phosphorus dopant occupying germanium site 3, surrounded by 5 Ti, 1 Ge and 1 Si, in the film of an a-Ti0.50(Si,Ge)0.50-on-Si0.5Ge0.5 contact (sample 13)
functional: r2SCAN
dopant-induced volume change ΔV: -3.66 Å³
E_res after dopant removal: 0.00086 eV
magnitude of the residual volume change ΔV_res after dopant removal: 0.094 Å³

sulfur replacing silicon at site 2 (surrounded by 2 Ti and 3 Si) in atomic plane 1 of sample 13 of an amorphous Ti0.50Si0.50 contact on silicon
functional: r2SCAN
dopant-induced volume change ΔV: 6.33 Å³
E_res after dopant removal: 0.00015 eV
magnitude of the residual volume change ΔV_res after dopant removal: 0.41 Å³

boron atom replacing silicon at film site 3, with 6 titanium and 1 silicon neighbours, in wide sample 8 of an amorphous Ti0.50Si0.50 contact to silicon
functional: r2SCAN
dopant-induced volume change ΔV: -6.71 Å³
E_res after dopant removal: 0.0014 eV
magnitude of the residual volume change ΔV_res after dopant removal: 0.23 Å³

As for Si in plane 4 (site 4, with 4 Si as neighbours) at a contact of amorphous Ti0.50Si0.50 on Si, sample 26
functional: r2SCAN
dopant-induced volume change ΔV: 4.25 Å³
E_res after dopant removal: 0.0011 eV
magnitude of the residual volume change ΔV_res after dopant removal: 0.27 Å³

sulfur interstitial at site 1 (4 Ti, 2 Ge and 1 Si neighbours) in an amorphous Ti0.62(Si,Ge)0.38 contact layer on Si0.5Ge0.5 (sample 4)
functional: r2SCAN
dopant-induced volume change ΔV: 11.6 Å³
E_res after dopant removal: 0.00030 eV
magnitude of the residual volume change ΔV_res after dopant removal: 0.019 Å³

As substituting for Ge in an amorphous Ti0.33(Si,Ge)0.67 contact film on Si0.5Ge0.5 (sample 3, site 3, 4 Ti and 2 Si neighbors)
functional: r2SCAN
dopant-induced volume change ΔV: -0.932 Å³
E_res after dopant removal: 0.00097 eV
magnitude of the residual volume change ΔV_res after dopant removal: 0.21 Å³

Sb substituting for Si in plane 1 (site 1, 4 Si neighbors) at the a-Ti0.50Si0.50/Si interface, sample 20
functional: r2SCAN
dopant-induced volume change ΔV: 7.11 Å³
E_res after dopant removal: 0.00044 eV
magnitude of the residual volume change ΔV_res after dopant removal: 0.0014 Å³

gallium atom replacing silicon at film site 10, with 4 titanium and 3 silicon neighbours, in wide sample 10 of an amorphous Ti0.50Si0.50 contact to silicon
functional: r2SCAN
dopant-induced volume change ΔV: 1.28 Å³
E_res after dopant removal: 0.0017 eV
magnitude of the residual volume change ΔV_res after dopant removal: 0.95 Å³